Simulation summary

SrBiSe2F, Ti substituting for Bi in a sheet, 1 in 4 / DFT (PBEsol) (remark: doubtful) / work function 4.34 eV
Cu₃Ag, (110)-oriented film, about 8 Å thick ({100} on the underlying cubic axes), with Rh for the outermost Ag / DFT (r2SCAN) / work function 4.66 eV
Au₈Pd₂Y (C2/m), (100) surface plane, 7.2 Å film / r²SCAN+rVV10+SOC / work function 4.84 eV
CaPtCuGa2 (P4/nmm), (100) surface, 6.4 Å film / DFT (r2SCAN) / work function 3.93 eV
IrY₂Si₂, (100)-oriented film, about 13 Å thick (on the ordered crystal's own axes), with La for the outermost Y / DFT (PBEsol) / work function 2.88 eV
InNi₂La₂ (P4/mbm), (100) surface plane, 7.5 Å film / DFT (r2SCAN) / work function 2.57 eV
TaV2Si6 (C222), (001) surface, 19.2 Å film / r²SCAN+SOC / work function 4.31 eV
NbW2S5Te, sheet / r²SCAN+SOC (remark: doubtful) / work function 5.29 eV
beta-Cu₃Ti, (100) surface plane, 4.3 Å film / r²SCAN+D3(BJ) / work function 4.27 eV
Cu₂PSe₄ (I4̄2m), (101) surface plane, 9.7 Å film / DFT (PBEsol) / work function 5.29 eV
Sc4HfAl2 (R-3m), (10-11) surface, 4.1 Å film / hybrid DFT (HSE06) / work function 3.42 eV
Al₂Au₂Sr (I4/mmm), (100) surface plane, 6.5 Å film / DFT (r2SCAN) / work function 3.56 eV